Calculated properties

| crystal | symmetry | method | surface energy [J/m²] |
|---|---|---|---|
| Cd$_{3}$In$_{2}$Se$_{6}$ (10$\bar{1}$0) | #146 | r²SCAN+rVV10 | 0.53 |
| CsCl-type RuTi (211) | - | r2SCAN | 2.98 |
| O$_{6}$Sn$_{2}$Zr (310) | #60 | r2SCAN | 1.43 |
| O$_{8}$Ra$_{3}$Sb$_{2}$ (0001) | #166 | r2SCAN | 0.54 |